First-principles data

r²SCAN with semicore states predicts that a Ga atom (bonded to 4 O at 1.83 to 1.88 Å) (the higher in coupling of 2 such) in amorphous indium-gallium oxide (1:5 In:Ga) (quenched structure 5, no defects) (remark: such values missed their lab check; a learned potential made the glass) has a quadrupole coupling C_Q of ⁷¹Ga of -12.0 MHz.
HSE06 on r²SCAN geometries gives a Ga atom (bonded to 4 O; to 5 O without the defect; 3.10 Å from the defect) at interstitial H (charge +1; as a hydroxyl; nearest metals Ga at 2.4 Å, Zn at 2.5 Å, Zn at 2.6 Å, Ga at 2.7 Å and Ga at 3.0 Å) in amorphous gallium-zinc oxide (2:1 Ga:Zn) (remark: such values missed their lab check; a learned potential made the glass; includes a lasting rearrangement of the glass) a quadrupole coupling C_Q of ⁷¹Ga of -12.3 MHz.
LAK on r²SCAN geometries predicts that a Ga atom (neighbours O at 1.78, 1.83, 1.87 and 1.91 Å; nearest metal Ga at 3.12 Å; 2.39 Å from the defect) at interstitial H (charge +1; as a hydroxyl; nearest metals Ga at 2.4 Å, Ga at 2.5 Å, Ga at 2.5 Å, Zn at 3.0 Å and Ga at 3.1 Å) in amorphous gallium-zinc oxide (5:1 Ga:Zn) (remark: such values missed their lab check; a learned potential made the glass) has a quadrupole coupling C_Q of ⁷¹Ga of 22.0 MHz and a field-gradient asymmetry η of 0.48.